Within DFT (LDA), GaScAl3N5 in P1 (remark: doubtful: it includes the strain energy of another functional's geometry) is found to have an energy of mixing ΔE_mix (reference states: GaAl4N5 and GaSc4N5, both in space group I-4) of 34.38 meV atom⁻¹.